First-principles data

Crystal & System & Method & Remark & Transition-state energy above the molecule's lowest state beside the bond [eV] \\
\hline
amorphous Si28B6P4O75 (BPSG, 3 B : 2 P : 14 Si) & reaction P=O + H2 → P(H)-OH of one molecule with one P=O bond, at the bond with the most stable TS found & PBE0-D3(BJ) on r2SCAN+rVV10 geometries & barely checked against measurements; the glass is a bond-switching model; probably about 0.2 eV too low, to judge by coupled cluster on molecules & 1.23 \\